{"formula": "a shorted capacitor of wurtzite Al0.67Sc0.33N (0001) between Al(111) electrodes", "case": "8 cation planes thick, ordered alloy with zigzag chains of the rarer cation, fcc Al strained to fit the film, abrupt single-domain model, with 2/3 N added for each outermost cation at its top interface, polarized away from the top interface", "xc": "PBEsol with a finer k-mesh on r2SCAN+rVV10 geometries", "remark": "the same calculation in HSE06 missed its lab check; an electrode reconstructed", "n-type Schottky barrier with polarisation pointing away from the interface [eV]": 0.73, "electron Schottky barrier height with polarization pointing toward the interface [eV]": 0.80, "hole injection barrier at the electrode from which the polarization points away [eV]": 2.07, "hole SBH at the interface on the head side of the polarization vector [eV]": 2.00}
{"formula": "initially bare bixbyite In2O3(111), after replacing 1.7 O per nm² by S", "case": "reaction O(surface) + 1/2 S2(g) → S(surface) + 1/2 O2(g), 1.78 nm² surface cell", "xc": "RPBE//r2SCAN+rVV10", "remark": "not checked against measurements", "mean ΔE_rxn from zero up to this coverage [eV]": 0.49}
{"formula": "cubic diamond (carbon)", "case": "Ru_C defect, total magnetic moment 1 μB for q = +1 and 0 μB for q = 0", "xc": "HISS", "remark": "such values missed their lab check", "relaxation energy in charge state +1, from the equilibrium geometry of charge state 0 [eV]": 0.05, "Huang–Rhys factor for lattice relaxation after the charge-state change 0 → +1, evaluated in charge state +1": 0.48, "effective phonon energy ħΩ in charge state +1, along the +1/0 configuration coordinate [meV]": 101, "relaxation energy in charge state 0, from the equilibrium geometry of charge state +1 [eV]": 0.05, "Huang–Rhys factor for lattice relaxation after the charge-state change +1 → 0, evaluated in charge state 0": 0.51, "effective phonon energy ħΩ in charge state 0, along the +1/0 configuration coordinate [meV]": 107}
{"formula": "Ru_n cluster (n = 3) adsorbed on a 1T-phase HfS2 monolayer", "case": "lowest-energy structure found, unreacted with the surface", "xc": "GGA-PBEsol", "remark": "the same calculation in r2SCAN+rVV10 missed its lab check; a much lower form may have been missed; rests on an intact structure that is metastable against reacting with the surface", "average adatom–adatom binding energy per atom of the cluster, isolated-adatom reference (positive = attractive) [eV]": 0.39, "dissociation energy for loss of one atom as an isolated adatom [eV]": 1.40, "formation energy per atom with respect to bulk metal [eV]": 1.68, "energy released per atom on forming the adsorbed cluster from free gas-phase atoms (positive if exothermic) [eV]": 6.09}